| Crystal | Symmetry | Case | Method | Remark | Result | observed |
|---|---|---|---|---|---|---|
| tetragonal Al₂HfPd | P4/mmm | on the lattice of HfPdGa2 | SevenNet-0 (machine-learned potential) | without LO-TO splitting | highest Γ-point phonon frequency 275 cm^-1 | - |
| rhombohedral Ge₃N₈SiSn₂ | R3m | - | r2SCAN | doubtful: two programs disagree under PBEsol | phonon thermal conductivity along the c-axis at 300 K 14.12 W/(m·K) | - |
| cubic Ag₅Sr | F4̄3m | - | r2SCAN | - | lattice constant a 7.941 Å; density 8.317 g/cc; avg. NN distance r_NN 2.958 Å; average distance from Ag to its 6 nearest neighbors 2.904 Å | Ag5Sr (hexagonal, P6/mmm): density 8.16 g/cm³ |
| PtPd2Al | I4/mcm | - | r2SCAN | - | DOS within ~0.4 eV of E_F 0.545 states/eV per atom | - |